Calculations on the band of the bend of OH bonded to Hf (the higher in wavenumber of 2 such; one mode per cell) at the reacting site before the step O-HfCl(OH)2* + H2O → O-Hf(OH)3* + HCl (earlier: HfCl4 binds at O-H and loses Cl as HCl, then H2O replaces the grafted group's Cl with OH, releasing HCl (twice)) on OH-terminated α-cristobalite SiO2(101) with 4.9 single Si-OH groups per nm² (1.6 nm² supercell) with PBEsol (remark: not checked against measurements; less sure, as it couples to atoms that were held) yield an infrared intensity I⊥ (per cell, field perpendicular to the surface plane) of 3.4 km/mol.